formula  system  method  remark  Arrhenius desorption activation energy of the intact molecule at 250 °C [eV]  150 °C rate constant for desorption as the intact molecule, as log10(k/s⁻¹)  250 °C rate constant for desorption as the intact molecule, as log10(k/s⁻¹)  350 °C rate constant for desorption as the intact molecule, as log10(k/s⁻¹)
Cu2O(100) slab with 5.6 bridge-bonded OH per nm² (native Cu oxide model)  tetrakis(tert-butoxo)hafnium adsorbed, 1.43 nm² surface unit cell  transition-state theory on HSE06-D3(BJ)//r²SCAN+rVV10  not checked against measurements; crowded by its periodic images; includes a rearrangement of the surface  1.40  6.4  9.7  11.8